FeGaF5 (Immm) by r2SCAN+U → EFG Vzz (Fe) 11.4 ×10²¹ V/m², iron electric field gradient (EFG) asymmetry parameter 0.60, EFG Vzz (Ga) -1.02 ×10²¹ V/m², gallium electric field gradient (EFG) asymmetry parameter 0.85, abs(CQ) for Ga 4.21 MHz, highest Ga NQR frequency 2.34 MHz